First-principles data

Ni (R-3m)
functional: r2SCAN meta-GGA
resistivity–mean free path product along the worst axis: 9.09 ×10⁻¹⁶ Ω m²
current spin polarisation P: 40 %

ordered NaIn₀.₅Ga₀.₅Te₂ (I-4)
functional: r²SCAN+rVV10
volume: 35.0 Å³ per atom

Li₂Mn₂Br₇ (lithium manganese bromide) (C2/m)
functional: r²SCAN+U+rVV10
density of states effective mass for electrons: 2.1 m_0
300 K effective density of conduction-band states NC: 7.5e+19 cm^-3
separation between the lowest conduction band and the next one of the same spin: 3.10 eV
effective mass of holes: 1.3 m_0
hole density-of-states effective mass: 2.9 m_0
effective DOS Nv (T = 300 K): 1.2e+20 cm^-3

Ge₃TeSe₂ (Cmc2₁)
functional: r²SCAN+rVV10
volume: 30.7 Å³ per atom